First-principles data

gas-phase dissociation ZnEt2(AsH3) → ZnEt2 + AsH3
functional: r2SCAN-D4//ωB97X-D3(BJ)
remark: not checked against measurements
dissociation energy at 0 K: 0.11 eV

clean Cu(111), surface Cu atom (bonded to H and 9 Cu; level with the adsorbate-free surface's top heavy atom; one of 3 alike) beside reacted HI (split into I (on Cu) and H (on Cu)), 1.14 nm⁻² coverage
functional: PBEsol ΔSCF on r2SCAN+rVV10 geometries
remark: its lab check passed, but had no case like this; other products may be lower
binding energy of the Cu 2p3/2 photoemission line (zero at the Fermi level, calibrated using one measured line): 932.71 eV
Cu 2p3/2 chemical shift referenced to the substrate's own Cu 2p3/2 line: -0.10 eV

SiO$_{2}$/4H-SiC(11$\bar{2}$0) interface, Si atom (bonded to 3 C at 1.84 to 1.85 Å; 2.0 Å from the defect's centre; 2.1 Å into the 4H-SiC from the interface) at a C vacancy (charge +2; 3.8 Å into the 4H-SiC from the interface) in a stack
functional: r2SCAN ΔSCF on HSE06 geometries
remark: atoms' shifts narrowly missed their lab check; one small model of the interface; the frozen core made Si's shifts 12% too large in test molecules
E$_{B}$(Si 2p) − ⟨E$_{B}$⟩(Si 2p inside defect-free 4H-SiC): 1.07 eV

gaseous benzotriazole, C atom (bonded to H and 2 C; C-C 1.38 to 1.39 Å), single molecule in vacuum
functional: RPBE ΔSCF on r2SCAN+rVV10 geometries
C 1s ionization potential (IP, relative to vacuum, aligned to one experimental line): 290.65 eV
carbon 1s core-electron binding energy shift (ΔCEBE) from C bonded to 4 H in gaseous CH$_{4}$: -0.19 eV

Al$_{3}$Sc film grown by thermal ALD from successive ScI$_{3}$, Al(CH$_{3}$)$_{2}$Cl and H$_{2}$ exposures, in that order, on Al/Sc-terminated Al$_{3}$Sc(111), doses: 10 Pa for 2 s then 100 Pa for 10 s then 100 Pa for 10 s, with 5 s purges
functional: a mean-field microkinetic model on optB88-vdW//rev-vdW-DF2 (worse than guessing on published processes)
remark: this model missed its lab check; saturation is unsure, as dense layers rebuild the surface; no growth of Al3Sc, with solid C favoured; that may be false, as this functional puts deposition too far uphill; the co-reactant alone keeps depositing its own metal
net number of Al atoms deposited per unit area per cycle at 300 °C: 0.013 atoms/nm²
net number of Sc atoms deposited per unit area per cycle at 300 °C: 0.00 atoms/nm²

wurtzite Al$_{0.67}$Sc$_{0.33}$N with carbon and oxygen impurities occupying 2.08% and 2.08% of the anion sublattice, respectively, zero pressure, one Al$_{32}$Sc$_{16}$CN$_{46}$O SQS
functional: r2SCAN+rVV10
density (ρ): 3.388 g/cm³
effective polar phonon frequency normal to the c axis: 612 cm^-1
effective polar phonon frequency for E ∥ c: 482 cm^-1

Ru (P63/mmc), Pt on Ru's site at the basal ⟨a⟩ edge dislocation, Burgers vector 1/3⟨11-20⟩, line along ⟨1-100⟩, glide plane (0001), one defect per 9.3 Å of line
functional: RPBE on PBEsol geometries
remark: the same calculation in r2SCAN missed its lab check in other metals
binding energy to the dislocation (positive = attractive): 0.66 eV

bulk ZnO (P63mc) in which niobium occupies 6.25% of the zinc positions (impurity density 2.6×10²¹ cm⁻³), neutral dopants on a regular lattice, r2SCAN cell of the dopant-free crystal, SOC off
functional: HSE06 on r2SCAN geometries
remark: this method missed its lab check
computed band-gap change ΔE$_{g}$ for jellium electron doping of the pure host to the same carrier concentration: -0.273 eV
upward shift of the absorption onset energy (pristine host, same electron density, uniform neutralising background): 1.819 eV
Drude effective mass of the pure host with as many conduction electrons on a homogeneous positive background: 0.531 m₀
unscreened plasma frequency of the undoped host with the same number of electrons in a jellium background: 2.62 eV